Simulation summary

bare NiAl(110), Al atom (bonded to C and 2 Cl, and to Ni of the surface) of intact adsorbed AlMeCl2, coverage 1.08 per nm² | r2SCAN ΔSCF on r2SCAN+rVV10 geometries (remark: not checked against measurements) | core-level Al 2p3/2 binding-energy shift (relative to Al bonded to C and 2 Cl in gaseous AlMeCl2, after adding the adsorbate-free surface's work function): -3.41 eV | initial-state part of the Al 2p3/2 shift (relative to Al bonded to C and 2 Cl in gaseous AlMeCl2, after adding the adsorbate-free surface's work function): -0.56 eV | final-state (screening) part of the Al 2p3/2 shift (relative to Al bonded to C and 2 Cl in gaseous AlMeCl2, after adding the adsorbate-free surface's work function): -2.85 eV
pristine RuAl (110) facet, surface Al atom (bonded to 6 Ru and 3 Al, and to F of the adsorbate; level with the adsorbate-free surface's top heavy atom) beside reacted SiF4 (split into F3Si (on Ru) and F (on Al and Ru)), surface coverage 1.00 nm⁻² | r2SCAN ΔSCF on r2SCAN+rVV10 geometries (remark: its lab check passed, but had no case like this; other products may be lower) | aluminum 2p3/2 core-electron binding energy shift (ΔCEBE) from the same level in the substrate: 0.78 eV | initial-state term of ΔE_B(Al 2p3/2) relative to the substrate line: 0.70 eV | final-state term of ΔE_B(Al 2p3/2) relative to the substrate peak: 0.08 eV
bare (0001) surface of α-Al2O3, surface Al atom (bonded to 5 O; 1.1 Å below the adsorbate-free surface's top heavy atom; one of 2 alike) beside reacted NF3 (split into NO (with O from the slab, with no bond to the surface) and 3 × F (on Al)), surface coverage 0.73 nm⁻² | r2SCAN ΔSCF on r2SCAN+rVV10 geometries (remark: its lab check passed, but had no case like this; other products may be lower) | aluminum 2p3/2 core-electron binding energy shift (ΔCEBE) from the same level in the substrate: 0.10 eV | initial-state term of ΔE_B(Al 2p3/2) relative to the substrate line: -0.04 eV | final-state term of ΔE_B(Al 2p3/2) relative to the substrate peak: 0.14 eV
pristine AlN (10-10) facet, Al atom (in CH3AlCl; bonded to C and Cl, and to 2 N and Al of the surface) of reacted AlMe2Cl (split into CH3AlCl (on Al and N) and CH3 (on Al)), surface coverage 1.08 nm⁻² | PBEsol ΔSCF on r2SCAN+rVV10 geometries (remark: not checked against measurements; other products may be lower) | Al 2p3/2 CLS (reference: Al bonded to 2 C and Cl in AlMe2Cl gas): -1.61 eV